Calculated properties

WC gives the orthorhombic PtAuSn₈ (100) surface (#21) (film thickness 6.4 Å) (remark: doubtful: the cells may differ in a second way, such as a distortion that only some of them made, so their differences needn't come from the stated change) a work function of 3.99 eV. PBEsol gives monoclinic ordered Hf₀.₂₅Zr₀.₇₅O₂ (#12) an energy of formation of -3.49 eV/atom. LDA gives a (110) film of CoTi (about 8 Å thick, with Pt for the outermost Ti) a density of states within about 0.2 eV of the Fermi level of 1.435 states/eV per atom, a spin polarisation near the Fermi level of -55.19 % and a largest spin moment on one atom of 1.399 μB. LDA gives Hg8Se3STe4 (P3m1) a volume of 30.4 Å³/atom. Measurements on InSb (phase not stated) find an electron affinity of 4.59 eV (77 K). HSE06 gives the wurtzite indium antimonide (112̄0) surface (#186) (film thickness 9.2 Å) an electron affinity of 3.54 eV. LDA predicts that the chalcopyrite copper indium diselenide (110) surface (film thickness 4.1 Å) (remark: doubtful: it includes the strain energy of another functional's geometry) has a surface energy of 0.44 J/m2. Experimentally, SiO2 (quartz, P3121) has a mean surface energy of 0.78 J/m² (powder). r2SCAN+D3(BJ) gives the α-quartz silica (0001) surface (film thickness 7.3 Å) (remark: doubtful: it includes the strain energy of another functional's geometry) a surface energy of 2.68 J/m2. EAM (force field) predicts that orthorhombic FePtNi₂ (#47) has a shear modulus (Hill average) of 56.71 GPa, a Young's modulus (Hill average) of 154.6 GPa, a Poisson's ratio (Hill average) of 0.363, a longitudinal speed of sound in a polycrystal of 4.458 km/s, a transverse speed of sound in a polycrystal of 2.068 km/s and an elastic Debye temperature of 307.0 K.